formula	symmetry	method	result
Pu<sub>2</sub>SrS<sub>4</sub>	Cmcm	r2SCAN+rVV10	Pu-site μ<sub>spin</sub> magnitude (incl. SOC) 4.48 Bohr magnetons
FrCm(SO<sub>4</sub>)<sub>2</sub>	P-3	DFT (r2SCAN)	magnitude of the Cm spin magnetic moment with spin-orbit coupling 6.25 Bohr magnetons
ZnPt<sub>3</sub>Ni	C2/m	DFT (r2SCAN)	Ni-site μ<sub>spin</sub> magnitude (incl. SOC) 0.80 Bohr magnetons; net spin magnetisation including spin-orbit coupling 1.08 μB per formula unit
Sn<sub>2</sub>Cu<sub>2</sub>Eu	C2/m	DFT (r2SCAN)	Eu-site μ<sub>spin</sub> magnitude (incl. SOC) 6.76 Bohr magnetons
K2UNpS6	P21/c	r2SCAN+rVV10	U-site μ<sub>spin</sub> magnitude (incl. SOC) 0.16 Bohr magnetons; Np-site μ<sub>spin</sub> magnitude (incl. SOC) 2.68 Bohr magnetons; net spin magnetisation including spin-orbit coupling 2.84 μB per formula unit
Sn<sub>3</sub>NbTi<sub>5</sub>	P6<sub>3</sub>/mcm	DFT (r2SCAN)	Nb-site μ<sub>spin</sub> magnitude (incl. SOC) 0.15 Bohr magnetons
Pt<sub>3</sub>Ni	Pnma	DFT (r2SCAN)	Ni-site μ<sub>spin</sub> magnitude (incl. SOC) 1.10 Bohr magnetons; net spin magnetisation including spin-orbit coupling 1.78 μB per formula unit
AuFeSb<sub>4</sub>	P2/m	DFT (r2SCAN)	Fe-site μ<sub>spin</sub> magnitude (incl. SOC) 1.90 Bohr magnetons